Computed values

Calculations on boron interstitial in an amorphous Al₂O₃ capacitor stack with Ru(0001) electrodes (1.5 Å from the electrode's outer plane at interface 1, 10.5×10¹³ per cm²) with HSE06 (remark: one site in one model; run without spin; only its sign was checked against measurements) yield a shift in electron barrier height (positive if the EWF increases) of 0.00 eV.